DFT results

When O-site N neighboring O-site N in monoclinic zirconium oxide (charge +2, spin 1, on the O site with 3 Zr at a mean 2.09 Å and the O site with 3 Zr at a mean 2.09 Å, about C1 symmetry, nucleus: Zr with 6 O at 2.07 to 2.26 Å and 1 N at 2.28 Å, 2.28 Å from the atom with the most spin) is calculated with r²SCAN on HSE06 geometries (remark: the ground state is unsure; the isotropic part lacks core polarization; in a test radical the isotropic part was over 25% off the all-electron value), the axial ⁹¹Zr hyperfine coupling b (A∥ = a + 2b) is -3.89 MHz.